Computed values

harmonic transition-state theory on r2SCAN+rVV10//rev-vdW-DF2 gives the reaction SiBr3Cl* → SiBr3* + Cl* on Sc/Si-terminated ScSi(010) (axes c < a < b) (remark: the same calculation in rev-vdW-DF2 missed its lab check on barriers; the path may rise further; it probably has a faster way to split; only an estimate, as no saddle converged; further bonds break past the saddle) a lg(k_fwd/s⁻¹) at 200 °C of 12.2, a lg(k_fwd/s⁻¹) at 300 °C of 12.2, a lg(k_fwd/s⁻¹) at 400 °C of 12.2, a lg(k_rev/s⁻¹) at 300 °C, site-normalised, unit coverages of -0.4 and a log10 of the reaction probability per gas-surface collision at 300 °C of 0.0.